Calculated properties

| Compound | Space group | Case | Method | Remark | Result |
|---|---|---|---|---|---|
| Zn$_3$Se$_2$Te | Pmm2 | - | GW (G0W0 from PBEsol) | - | calculated band gap 1.88 eV |
| Mg$_3$Hf$_5$ZrIn$_3$ | P$\bar{1}$ | - | r2SCAN | - | formation energy -0.12 eV/atom |
| Tl$_2$Na$_2$TiTe$_4$ | C222 | on the lattice of Cs2Na2TiTe4 | r²SCANh | - | calculated smallest direct gap 2.187 eV |
| Mo$_2$Ge | P$\bar{3}$1m | - | LDA | doubtful: it relaxed to a cell whose proportions differ from the given one's by over 8% | formation energy 0.39 eV/atom |
| TiRuIrIn | F$\bar{4}$3m | - | mBEEF | - | formation energy -0.61 eV/atom |
| α-nitrogen (N) | - | - | rev-vdW-DF2 | doubtful: the result may have an error that comes from the set-up or the analysis | lowest optical phonon at the zone centre (negative if imaginary) -87.86 cm⁻¹ |
| In$_3$BP$_4$ | Pmm2 | - | LDA | - | volume 20.8 Å³/atom |
| V3Cr2W7 | Immm | +1.2% biaxial strain in the (100) plane | PBEsol | - | volume 14.4 Å³/atom |
| Mg$_2$BN$_2$I | C2/c | - | r2SCAN | - | electron effective mass 0.31 m_e |
| CsNa$_2$BN$_2$ | I4/mmm | - | MS1 | - | formation energy -0.53 eV/atom |
| Sc3Co2Pd | P4/mmm | - | r2SCAN | - | density of states within about 0.4 eV of the Fermi level 0.381 states/eV per atom; spin polarisation near the Fermi level 40.55 %; largest spin moment on one atom 1.252 μB |
| VMn$_2$ | C2/m | on the lattice of VMo2 | SevenNet-0 (machine-learned potential) | - | lowest optical phonon at the zone centre (negative if imaginary) 86.85 cm⁻¹ |
| In$_3$NSb$_2$ | I$\bar{4}$m2 | - | AM05 | - | density of states within about 0.2 eV of the Fermi level 0.286 states/eV per atom |
| SrPd$_2$In | R$\bar{3}$m | - | BEEF-vdW | - | density of states within about 0.2 eV of the Fermi level 0.483 states/eV per atom; mean Fermi velocity 7.126 10⁵ m/s |
| Ga$_3$NPSb | P3m1 | +0.75% shear strain between [0001] and [11-20] | PBEsol | - | density of states within about 0.2 eV of the Fermi level 0.179 states/eV per atom; energy relative to the unstrained cell 0.100 meV/atom; shear stress 0.221 GPa |
| AgAuCdSiS$_4$ | I$\bar{4}$ | - | MVS | - | hole mass (harmonic mean over directions) 0.995 m_e |